At the LAK ΔSCF on r2SCAN geometries level, an O atom (neighbours Zn at 1.98 Å (which has 5 O), Zn at 2.06 Å (4 O), In at 2.13 Å (5 O), In at 2.17 Å (6 O)) in amorphous In-Ga-Zn-O (In:Ga:Zn = 5:1:3) (no defects, quench #1) (remark: not checked against measurements; a learned potential made the glass) shows a ΔEB(O 1s) with respect to the pristine-film O average of 0.41 eV. At the r²SCAN level, ZrO2:Ge (polar orthorhombic, Pca2_1) with Ge on 6.25% of cation sites and 1.56% of O sites vacant, the vacancies uncompensated (fully relaxed, one Zr30Ge2O63 SQS, uniform switching through the tetragonal P4_2/nmc structure) (remark: not checked against measurements) shows an energy barrier for polarization reversal of 21.3 meV per formula unit, a ΔE between final and initial polarization states, E_final − E_initial, with dopants kept on their original sites of 19.1 meV per formula unit and a half the switched polarization along c of 38.7 μC/cm². At the HSE06 (partly with r2SCAN force constants) + T-matrix and Boltzmann transport level, Sb on B's site in zinc-blende BP (F-43m) (charge +1, 1 unpaired electron, no free-carrier scattering) (remark: the same calculation in r2SCAN missed its lab check on dopants that give free carriers; leaves out scattering by the defect's spin or reorientation; from a small supercell, whose images affect the defect strongly) shows a n_defect for a 10% reduction in κL at 300 K of 1.5e+18 cm⁻³ and a n_defect for a 50% reduction in κL at 300 K of 2.6e+19 cm⁻³. According to ωB97M-V//r2SCAN+rVV10 with a CCSD(T) cluster correction, the reaction GeH4(g) + Cl* → H* + GeH3Cl(g) (exchange with a surface group; the two bonds swap partners) at a surface Ge atom on Cl-terminated Ge(001)-(2×1) (slab model with a 2.56 nm² lateral cell) (remark: not checked against measurements) has an energy of adsorption before reaction, with negative values for bound states of -0.15 eV, a reaction energy with both reactants and products at infinite separation of -0.03 eV, a reaction energy from separated reactants to adsorbed products, before desorption of -0.40 eV and an energy of desorption of the gaseous product of 0.37 eV. At the ωB97M-V/SMD//B3LYP-D4 with no outer waters level, the aqueous conversion of [Sn(NH3)(H2O)5]²⁺ (distorted pentagonal pyramidal, singlet) to [Sn(NH3)(H2O)4]²⁺ (square pyramidal, singlet) (reaction balanced with liquid water) (remark: not checked against measurements) shows a ΔG° at 25 °C of -3.9 kJ/mol. According to GGA-PBEsol, a W-on-Al substitution (WAl) in RhAl (rhodium aluminide) (Pm-3m, #221) (remark: not checked against measurements) has a formation energy relative to the most stable W site in the extreme Rh-rich limit, where a native defect has zero formation energy of 0.00 eV, a formation energy relative to the most stable W site in the extreme Al-rich limit, where a native defect has zero formation energy of 2.30 eV and a defect formation energy relative to the lowest-energy W site, with chemical potentials halfway between their extremes of 0.46 eV. According to HSE, a N-on-O substitution (NO) in monoclinic gallium(III) oxide (O site surrounded by 4 Ga atoms averaging 2.01 Å away, m_tot(q = 0) = 1 μB, m_tot(q = -1) = 0 μB, q = 0 not in its ground-state configuration) (remark: the host also self-traps holes; such energies were too low in their lab check) has a vertical transition energy for radiative hole capture, initial charge state -1 of 0.50 eV and a vertical photoionization energy for hole emission from charge state 0 of 3.27 eV. According to r²SCAN, an O atom (bonded to 3 In and 1 Zn; 3.94 Å from the defect) at interstitial H (charge -1; as a hydroxyl; nearest metals In at 2.6 Å, In at 2.7 Å, In at 3.0 Å, Zn at 3.0 Å and In at 3.2 Å) in amorphous In-Ga-Zn-O (In:Ga:Zn = 4:2:3) (remark: not checked against measurements; a learned potential made the glass; metals trap two of the electrons, and in HSE06 such forms are almost never as stable as charge +1; without the cell's charged background, about 0.2 eV higher per unit of positive charge; with the core hole its sign may differ) has a ΔEB(O 1s, initial state) with respect to the pristine-film O average of -0.33 eV and a change in the atom's initial-state O 1s binding energy on introducing the defect of -0.17 eV. At the rev-vdW-DF2 level, the reaction ZrI4* + Si* → ZrI3* + SiI* on Si-terminated ZrSi2(021) (axes c < a < b) (remark: this method puts whole depositions too far uphill) shows a reaction energy E_rxn, non-interacting separate adsorbates of -0.40 eV. At the transition-state theory with Eckart tunneling on ωB97M-V//ωB97X-D3(BJ) level, the gas-phase abstraction pathway from AlH(CH3)2 + OH to AlH(CH2)(CH3) + H2O (remark: in ωB97M-V at 300 °C it's limited by collisions, so only an upper bound; overstated, as the saddle lies below the reactants; the pair may be trapped as a complex) shows a log10 of the high-pressure-limit rate constant (cm³ molecule⁻¹ s⁻¹) at 100 °C of -9.2, a log10 of the high-pressure-limit rate constant (cm³ molecule⁻¹ s⁻¹) at 200 °C of -9.2, a log10 of the high-pressure-limit rate constant (cm³ molecule⁻¹ s⁻¹) at 300 °C of -9.1 and a log10 of the high-pressure-limit rate constant (cm³ molecule⁻¹ s⁻¹) at 400 °C of -9.1. At the LDA on r2SCAN+rVV10 geometries level, a vacuum-separated ZrO2 (101) slab containing 6 cation planes and constructed from the non-centrosymmetric orthorhombic structure (space group Pca2_1) (polar axis [001], adsorbed species: OH⁻ (positive face) and H⁺ (negative face), 1 each per 37 Å²) (remark: not checked against measurements; sensitive to the arrangement of H) shows a vacuum level step across the film (positive-polarization side minus negative-polarization side) of -0.05 eV. At the HSE level, B2 TiRu (Pm-3m, #221) (r2SCAN-optimized geometry) shows a product of bulk resistivity and electron mean free path, ρ₀λ, for constant mean free path of 21.8 ×10⁻¹⁶ Ω m². At the LDA level, wurtzite GaN with Gd on 16.7% of the cation sites ((0001) film at -1% biaxial strain, one quasi-random Ga40Gd8N48 cell, single domain) (remark: not checked against measurements) shows an elastic constant C11 of 296 GPa, an elastic constant C12 of 145 GPa, an elastic constant C13 of 122 GPa, an elastic constant C33 of 306 GPa and an elastic constant C44 of 69 GPa. At the rev-vdW-DF2 level, RuHCl(CO)3* on Ru(0001) (remark: this method missed its lab check; a ligand is bound by another atom than usual; some starts fell apart, so it may be short-lived) shows a reaction energy of formation from solid ruthenium and the gases CH4, H2O, HCl and H2 of 2.01 eV. At the r²SCAN level, an O atom (bonded to 2 Ga and 2 Zn at 1.84 to 2.24 Å) in amorphous InGaZnO4 quenched at 270 K/ps (no defects, quench #3) (remark: such values missed their lab check; a learned potential made the glass) shows a ¹⁷O quadrupolar coupling constant C_Q of -2.99 MHz and an electric field gradient asymmetry parameter of 0.61. According to r2SCAN + Landauer transport, chlorine at the Σ13 (320) symmetric tilt boundary about the [001] axis in fcc copper (taking the place of copper atoms, 1.45 solute atoms per square nanometre) (remark: this method missed its lab check on pure metals' clean boundaries; may not be converged) has an excess specific resistance relative to the clean boundary of 0.227 fΩ m², an areal resistance of 0.344 fΩ m², an average reflection probability R of 28.6 % and a Landauer conductance per unit area of 0.8316 ×10¹⁵ S/m². According to r2SCAN on r2SCAN+rVV10 geometries, a vacuum-separated HfO2 (110) slab containing 8 cation planes and constructed from the non-centrosymmetric orthorhombic structure (space group Pca2_1) (polar axis ∥ c, double-sided HCl adsorption at 3 per 36 Å² per face) (remark: not checked against measurements) has a γ_surf (mean of both faces, relative to the crystal and free HCl at 0 K) of -0.2 J m-2, an excess energy over the bulk monoclinic (P21/c) polymorph and free HCl molecules at 0 K of -4.2 meV per cation, an energy of the parent bulk crystal relative to the bulk monoclinic (P21/c) phase of 61.7 meV per cation and a reaction energy per HCl taken up by the bare film (negative if exothermic) of -1.559 eV. At the r2SCAN + T-matrix and Boltzmann transport level, an As-on-N substitution (AsN) in wurtzite aluminum nitride (P6_3mc, #186) (q = +2, S = 2/2, without phonon–carrier scattering, n_def = 1×10²⁰ cm⁻³) (remark: this method missed its lab check on dopants that give free carriers; the defect's scattering is probably a little low; leaves out scattering by the defect's spin or reorientation; rough, as its electronic state depends on the k-points) shows a ⟨τph-def⁻¹⟩ at 2 THz (IFC perturbation only) of 10 ns⁻¹, a ⟨τph-def⁻¹⟩ at 3 THz (IFC perturbation only) of 110 ns⁻¹, a ⟨τph-def⁻¹⟩ at 4 THz (IFC perturbation only) of 250 ns⁻¹, a ⟨τph-def⁻¹⟩ at 6 THz (IFC perturbation only) of 260 ns⁻¹, a ⟨τph-def⁻¹⟩ at 8 THz (IFC perturbation only) of 170 ns⁻¹ and a ⟨τph-def⁻¹⟩ at 12 THz (IFC perturbation only) of 190 ns⁻¹. According to rev-vdW-DF2, AlMe2Cl adsorbed on bare Re(0001) (coverage 0.95 per nm², intact) (remark: the same calculation in r2SCAN+rVV10 missed its lab check; counts from the monomer, though the vapour can be largely dimers; at best metastable, as a reacted form is lower in r2SCAN+rVV10) has an adsorption energy (negative if bound) of -1.90 eV. According to transition-state theory on HSE06-D3(BJ)//r2SCAN+rVV10, the reaction O-H* + HfCpCl3 → O-Hf(C5H5)Cl2* + HCl (HfCpCl3 = trichloro(cyclopentadienyl)hafnium) on amorphous Ta2O5 surface bearing 4.7 OH groups per nm² (1.27 nm² surface unit cell, gas-phase pressure of 10 Pa) (remark: not checked against measurements; one patch of a glass that a learned potential made; other bonds change too; the slab has a lower form; with estimated vibrations) has a kB T² d ln k_des/dT for the gaseous product at 250 °C of 0.57 eV and a decadic logarithm of the rate constant for release of the gaseous product from the surface in s⁻¹ at 250 °C of 10.6. At the CCSD(T)//ωB97X-D3(BJ) level, the PbH2 + H⁺ + 2e⁻ channel in the electron ionization of gas-phase PbH3 (remark: not checked against measurements) shows a thermodynamic threshold energy at 0 K of 14.90 eV. According to r2SCAN+rVV10//rev-vdW-DF2, CH3CH2CH2CH adsorbed on the Al/Ni-terminated NiAl(110) surface (remark: the same calculation in rev-vdW-DF2 missed its lab check) has a formation energy (reference species: CH4(g), H2(g)) of 3.49 eV. At the B2GP-PLYP-D3(BJ)//ωB97X-D3(BJ) level, the gas-phase dissociation Si(CH2tBu)Cl3 → SiCl3 + CH2tBu (remark: not checked against measurements) shows a D_0 of 3.81 eV. At the transition-state theory on ωB97M(2)//PBE0-D3(BJ) level, the gas-phase reaction TaH5 + H2S → TaH4(SH) + H2 (remark: not checked against measurements; the reactants first form a complex; the barrier from the reactants' complex may be much higher) shows a log10 of the reaction frequency per molecule (s⁻¹) in 100 Pa of co-reactant at 200 °C of 4.1, a log10 of the reaction frequency per molecule (s⁻¹) in 100 Pa of co-reactant at 300 °C of 3.9 and a log10 of the reaction frequency per molecule (s⁻¹) in 100 Pa of co-reactant at 400 °C of 3.8. At the RPBE on r2SCAN+rVV10 geometries level, Cu single atom + V_Se(top) in free-standing 1T-PtSe2 monolayer (remark: not checked against measurements; the highest hop lies on one face, not in the crossing) shows an Eb(top→bottom) through the sheet, referenced to the landing site of 1.31 eV and a penetration barrier from below, relative to the landing site of 0.72 eV. At the ωB97M-V//ωB97X-D3(BJ) level, gaseous Ru(NH2)3 (name: triamidoruthenium) (remark: not checked against measurements; a ground state's spin is unsure) shows an adiabatic IP of 7.64 eV. At the r2SCAN-D4//PBE0-D3(BJ) level, the gas-phase reaction SiH3Et → SiH2 + C2H6 (remark: the same calculation in ωB97M-V missed its lab check) shows a ΔH‡_298K for a single step of 270.9 kJ/mol. At the r2SCAN+rVV10//rev-vdW-DF2 level, the reaction NH2* → NH* + H* on Al/Ir-terminated IrAl(110) (remark: not checked against measurements) shows a reaction energy E_rxn, non-interacting separate adsorbates of -0.26 eV. According to CCSD(T)//ωB97X-D3(BJ), the gas-phase dissociative ionization e⁻ + BMe2(SMe) → BMe(SMe) + CH3⁺ + 2 e⁻ (remark: not checked against measurements) has a thermodynamic threshold energy at 0 K of 14.11 eV. At the ωB97M-V//ωB97X-D3(BJ) level, the gas-phase dissociative ionization e⁻ + BCl2(OSiH3) → BCl(OSiH3)⁺ + Cl + 2 e⁻ (remark: not checked against measurements) shows a thermodynamic threshold energy at 0 K of 11.48 eV. According to DD-RSH-CAM, an In-on-Sn substitution (InSn) in rutile stannic oxide (remark: a lower state may be missing; the host's gap may be too wide; this method missed its lab check) has an E(0/−) - E_VBM of 1.78 eV and an E_CBM - E(0/−) of 2.36 eV. At the ωB97M-V//ωB97X-D3(BJ) level, the gas-phase dissociative ionization e⁻ + TiCl3(OtBu) → TiCl2(OtBu)⁺ + Cl + 2 e⁻ (remark: not checked against measurements) shows a thermodynamic threshold energy at 0 K of 11.89 eV.